When AlMe2Cl adsorbed on 4H-SiC(0001), with one OH on each top Si atom (coverage 1.02 per nm², intact) is calculated with r2SCAN+rVV10 (remark: an idealized termination), the q$_{ads}$ (Bader, net) is 0.07 e and the vacuum level shift upon adsorption is 0.90 eV. When SiMeCl3 adsorbed on Ru(0001), with a quarter layer of O in hcp hollows (2×2) (associative (non-dissociative) adsorption at 0.99 nm⁻²) is calculated with r2SCAN+rVV10 (remark: at best metastable, as a reacted form is lower in r2SCAN+rVV10), the q$_{ads}$ (Bader, net) is 0.04 e and the Δφ upon adsorption is -0.62 eV. We ran r2SCAN+rVV10 on atomic hydrogen on an amorphous Al$_2$O$_3$ surface with 7.2 OH groups per nm² (θ = 0.90 nm⁻²) (remark: a self-trapped state could be lower; one small patch, and a learned potential made the glass; the surface is metastable, as it has a lower form; a bond of the surface opens) and found that its q$_{ads}$ (Bader, net) is 0.57 e, its vacuum level shift upon adsorption is -0.04 eV and its magnitude of the net Hirshfeld spin moment on the adsorbate is 0.07 μ_B. When W(CH3C(CH2)(CH3)N)((CH3)3CN)(N(CH3)2)2 adsorbed on Si-terminated tetragonal WSi2(112) is calculated with rev-vdW-DF2, the total net Bader charge summed over the adsorbate atoms is -2.32 e, the adsorbate-induced work function change, one adsorbate per 1.66 nm² is -1.11 eV and the highest harmonic vibrational frequency of the adsorbate is 3073 cm^-1. When SiF$_4$ on Si(100)-(2×1) where every dimer carries one OH on one atom and one H on the other, the OH always on the same side of the row (associative (non-dissociative) adsorption at 0.85 nm⁻²) is calculated with r2SCAN+rVV10, the q$_{ads}$ (Bader, net) is -0.05 e and the vacuum level shift upon adsorption is 0.14 eV. When TiI4 adsorbed on bare anatase TiO2(101) (coverage 0.86 per nm², intact) is calculated with r2SCAN+rVV10, the q$_{ads}$ (Bader, net) is 0.11 e and the vacuum level shift upon adsorption is 0.45 eV. We ran r2SCAN+rVV10 on NH$_3$ adsorbed at aminated monoclinic HfO$_2$(001) (bridging NH$_2$: 3.8 nm⁻², bridging OH: 3.8 nm⁻²) (associative (non-dissociative) adsorption at 0.95 nm⁻²) (remark: the surface is metastable, as it has a lower form) and found that its q$_{ads}$ (Bader, net) is 0.06 e and its vacuum level shift upon adsorption is -0.60 eV. When WOCl$_4$/NiAl(110), clean surface (associative (non-dissociative) adsorption at 1.08 nm⁻²) is calculated with r2SCAN+rVV10 (remark: partly dissociated, with a bond stretched by over 18%), the q$_{ads}$ (Bader, net) is -1.78 e, the Δφ upon adsorption is 0.66 eV and the magnitude of the net Hirshfeld spin moment on the adsorbate is 0.67 μ_B. When phenol adsorbed on TiN(111), with a full layer of NH in the places of the next N (associative (non-dissociative) adsorption at 1.08 nm⁻²) is calculated with r2SCAN+rVV10 (remark: an idealized termination), the q$_{ads}$ (Bader, net) is -0.02 e and the Δφ upon adsorption is 0.44 eV. We ran r2SCAN+rVV10 on adsorbed WF$_6$ on bare W(110) (associative (non-dissociative) adsorption at 0.88 nm⁻²) (remark: at best metastable, as a reacted form is lower in r2SCAN+rVV10) and found that its q$_{ads}$ (Bader, net) is -1.28 e and its Δφ upon adsorption is 0.55 eV. When NO on dehydrated amorphous SiO$_2$ with strained, exposed Si and 1.4 free OH/nm² (associative (non-dissociative) adsorption at 0.69 nm⁻²) is calculated with r2SCAN+rVV10 (remark: one small patch, and a learned potential made the glass; the surface is metastable, as it has a lower form), the q$_{ads}$ (Bader, net) is 0.00 e, the vacuum level shift upon adsorption is 0.04 eV and the magnitude of the net Hirshfeld spin moment on the adsorbate is 0.95 μ_B. When COH(ads) on Ir(211) is calculated with rev-vdW-DF2, the total net Bader charge summed over the adsorbate atoms is -0.13 e, the adsorbate-induced work function change, one adsorbate per 1.09 nm² is -0.38 eV and the highest harmonic vibrational frequency of the adsorbate is 3519 cm^-1.